According to r2SCAN+U, CoNiAsO6 in P-31c has a saturation magnetisation μ_0M_s of 0.55 T and a DOS spin polarization at E_F of -100 %.
At the r²SCAN level, MnFe3 in P-6m2 shows a saturation magnetisation μ_0M_s of 2.76 T and a DOS spin polarization at E_F of -64 %.
At the r²SCAN level, CrFe2 in I4/mmm shows a saturation magnetisation μ_0M_s of 1.29 T and a DOS spin polarization at E_F of 16 %.
According to r²SCAN, Rh4Mn3Ge in I4/mmm has a saturation magnetisation μ_0M_s of 1.42 T and a DOS spin polarization at E_F of 57 %.